Computed values

Compound; Space group; Case; Theory; Result
FeCoPBr; No. 25; 2D form, layer count 2; rev-vdW-DF2; "⟨d_NN⟩ 2.207 angstrom; vertical height h between the lowest and highest atoms 7.868 angstrom; average interlayer spacing 5.195 angstrom"
MgCrO3 (10-11) surface; No. 148; slab thickness = 8.2 Å; r²SCAN; "⟨d_NN⟩ 1.830 angstrom; slab thickness between the outermost nuclei 7.703 angstrom; shortest interatomic distance 1.659 angstrom"
La3Au2As4; -; film, in (010) orientation,, ≈8-Å-thick layer with the outermost As substituted by Bi, indices in the ordered crystal's lattice basis; PBEsol; "⟨d_NN⟩ 2.714 angstrom; vertical height h between the lowest and highest atoms 7.588 angstrom; shortest interatomic distance between a substituted site and the remainder of the film 2.808 angstrom"
TiRh8; -; film, in (110) orientation,, t_film ≈ 11 Å, surface ∥ parent {100}_cubic, outermost Rh → Ru; PBEsol; "⟨d_NN⟩ 2.613 angstrom; vertical height h between the lowest and highest atoms 9.371 angstrom; shortest interatomic distance between a substituted site and the remainder of the film 2.588 angstrom"